DFT results

* thallium iron oxide TlFeO2 (space group I-42d): HSE06 hybrid DFT theoretical band-gap energy 3.2 eV
* Hg3Te2Se (space group C2): HSE06 hybrid DFT theoretical band-gap energy 1.1 eV
* CuFeO(OH)2F (space group Cc): HSE06 hybrid DFT theoretical band-gap energy 3.6 eV
* tantalum osmium iridium silicide TaOsIrSi (space group P63mc): r2SCAN meta-GGA theoretical band-gap energy 0.0 eV